At the DFT-PBEsol level, the (001) facet of B33 NiZr (8.1 Å slab) shows a calculated VBM–CBM gap of 0.00 eV. Experiment gives bulk NiZr (CrB type, Cmcm) a band gap of 0 eV (a metal, no gap).
According to DFT-PBEsol, the (11$\bar{2}$0) facet of rhombohedral MoB$_{2}$ (4.5 Å slab) has an electron work function of 4.97 eV.
At the DFT-PBE level, Zn$_{4}$Li$_{4}$As$_{3}$P [P$\bar{4}$3m] (remark: doubtful) shows a static k value of 18.9.
At the DFT-PBEsol level, a germanium substitutional on indium (Ge$_{In}$) in GaInPAs [P3m1] (1-in-9 replacement) (remark: doubtful) shows an energy of substitution of 0.81 eV.
According to PBE+D3, the (100) surface of Ga2AlP3 [I-4m2] (5.8 Å film) has an EA of 4.99 eV.
According to DFT-PBEsol, the (111) facet of vacancy-ordered double perovskite Cs$_{2}$TeCl$_{6}$ (6.0 Å slab) has an EA of 3.34 eV.
At the DFT (LDA) level, the (11$\bar{2}$0) facet of NiCoSi$_{4}$ [R$\bar{3}$m] (3.8 Å slab) shows an electron work function of 4.81 eV.
According to PET-MAD-S 1.6 (machine-learned potential), PdPtGeSi [P2$_{1}$/m] has a shear modulus (VRH average) of 60.24 GPa, a VRH Young's modulus of 158.1 GPa, a Poisson's ratio (Voigt–Reuss–Hill average) of 0.312, a polycrystalline P-wave velocity of 4.549 km s⁻¹, a polycrystalline transverse sound velocity of 2.378 km s⁻¹ and an elastic-constant Debye temperature T$_{D}$ of 316.5 K.
According to DFT-PBEsol, a (110)-cut slab of MgSiN$_{2}$ (thickness t ≈ 10 Å (ordered-cell indices)) has a lattice constant a of 5.157 angstrom, a unit cell dimension b of 5.157 angstrom, a mean distance to the closest neighbouring atom of 1.799 angstrom and a thickness t measured between outermost atomic centres of 8.534 angstrom.
At the LAK level, a free-standing 2D crystal of Ga$_{4}$InAlSe$_{6}$ (remark: doubtful: it includes the strain energy of another functional's geometry) shows a ΔE$_{f}$ of -0.70 eV/atom.
At the PET-OMat-S (machine-learned potential) level, the (100) surface of RuFe2 [Fmmm] (7.2 Å film) shows a surface energy γ of 2.52 J m⁻².
At the DFT-PBEsol level, a neutral vacancy on the germanium sublattice (V$_{Ge}$) in GeSi$_{2}$O$_{6}$ [C2] (36 atoms per supercell) shows a mean outward displacement of first-shell atoms from the defect site of -0.161 angstrom and a largest displacement of a host atom of 0.343 angstrom.
According to EAM (force field), Ni$_{3}$Co$_{3}$Fe$_{2}$ [P$\bar{4}$m2] has a bulk modulus of 160 GPa.
According to DFT-HSE06, the (11$\bar{2}$0) facet of KO$_{3}$Br [R3m] (17.8 Å slab) has a calculated minimum direct band gap of 5.396 eV.
According to DFT (LDA), Hf3Zr2C5 [R-3m] (remark: doubtful: it includes the strain energy of another functional's geometry) has a ΔE$_{f}$ of -0.97 eV/atom.
At the DFT-PBE level, the (010) facet of FeCo [Cmmm] (16.1 Å slab) shows a mean distance to the closest neighbouring atom of 2.435 angstrom, a slab thickness between the outermost nuclei of 14.26 angstrom and a min. internuclear distance of 2.383 angstrom.
According to PET-OMat-S+D3(BJ) (machine-learned potential), an arsenic substitutional on sulfur (As$_{S}$) (site 5 of 5) in Sn$_{3}$S$_{5}$Se [P3m1] (1-in-20 replacement) has an energy of substitution of 1.84 eV.
At the DFT (LDA) level, Ga$_{3}$Se$_{2}$S [Cm] (remark: doubtful: it includes the strain energy of another functional's geometry) shows a ΔE$_{f}$ of -0.63 eV/atom.
According to DFT-PBE, P substituting for Si (site 6 of 7) in Si7Ge6Sn [Cm] (1 in 21) has an energy of substitution of 0.45 eV.
According to r2SCAN+D3(BJ), a sheet of W2Mo3S3Se7 [Cm] (2 layers) has a cleaving energy of 0.46 J m⁻².
According to r2SCAN+D3(BJ), a free-standing 2D crystal of LiOH [P4/nmm] (2-layer-thick film) (remark: doubtful) has a thickness t measured between outermost atomic centres of 7.762 angstrom and an avg. interlayer spacing of 4.157 angstrom.
According to DFT-PBEsol, neutral hydrogen at an interstitial site (H$_{i}$) in Se [P3$_{1}$21] (27-atom supercell, elemental reference states) has an E$_{f}$ of 0.98 eV.
According to PBE+D3(BJ), PtAsBr [P3m1] (remark: doubtful) has a DOS near E$_{F}$ (about ±0.2 eV) of 0.105 states/eV per atom.
According to revTPSS, NbTaC$_{2}$ [P$\bar{6}$] (remark: doubtful: it includes the strain energy of another functional's geometry) has a ΔE$_{f}$ of -0.18 eV/atom.
At the AM05 level, Ti$_{4}$Sr$_{2}$PbBaO$_{12}$ [P4/mmm] (remark: doubtful) shows a directionally averaged hole effective mass (harmonic mean) of 1.296 mₑ.
At the PBE+D3(BJ) level, a free-standing 2D crystal of portlandite (CaH$_{2}$O$_{2}$) (4-layer-thick film) shows a thickness t measured between outermost atomic centres of 18.52 angstrom and an avg. interlayer spacing of 4.763 angstrom.
At the DFT-PBE level, the (0001) facet of Mo$_{3}$W [R$\bar{3}$m] (5.5 Å slab) shows a mean distance to the closest neighbouring atom of 2.533 angstrom, a slab thickness between the outermost nuclei of 3.967 angstrom and a min. internuclear distance of 2.514 angstrom.
At the B3LYP level, a neutral vacancy on the carbon sublattice (V$_{C}$) in CaC$_{2}$ [I4/mmm] (48 atoms per supercell) shows a calculated energy gap between occupied and unoccupied states of 0.000 eV, a total magnetic moment per cell of 2.002 μB and a largest local spin magnetic moment μ$_{spin}$ of 0.852 μB.
According to DFT-PBE, a free-standing 2D crystal of PtTaAs$_{2}$Br$_{2}$ [Pm] (1-layer-thick film) has a DOS near E$_{F}$ (about ±0.2 eV) of 0.484 states/eV per atom.
According to HSEsol, the (110) surface of zinc-blende InSb [F-43m] (18.8 Å film) has an ionization potential (IP) of 4.94 eV. In experiments on the (110) surface of InSb (F-43m), the ionisation energy is 4.77 eV (single crystal, (110) face, 300 K, p-type, 5e14 cm-3, photoelectric emission).
At the PBEsol+D3 level, the (110) facet of rocksalt BaSe (11.6 Å slab) (remark: doubtful: it includes the strain energy of another functional's geometry) shows a surface energy γ of 0.78 J m⁻².
At the vdW-DF-cx level, the (001) facet of Al$_{2}$NiCo [P2$_{1}$] (18.3 Å slab) shows an electron work function of 4.59 eV.